Computed values

* In$_6$Pd$_4$Ba in P$\bar{6}$m2, #187: r²SCAN energy of formation -0.6 eV/atom
* Ca2Ag2Zn in P4/mbm: r²SCAN energy of formation -0.2 eV/atom
* Al$_2$S$_3$ in C2/m, #12: r²SCAN energy of formation -1.2 eV/atom; vs lab value: Al2S3 (P61): formation enthalpy -724 kJ/mol (single crystal, 298 K)
* Ni3B7O13I in F-43c: r2SCAN+U energy of formation -2.3 eV/atom
* PuCrBa$_2$O$_6$ in Fm$\bar{3}$m, #225: r2SCAN+U energy of formation -3.0 eV/atom
* PtNiMo in Imm2, #44: r²SCAN energy of formation -0.2 eV/atom
* AlIr$_5$ in Cmmm, #65: r²SCAN energy of formation -0.3 eV/atom
* Tb4OsCl4 in C2/c: r2SCAN+rVV10 energy of formation -1.8 eV/atom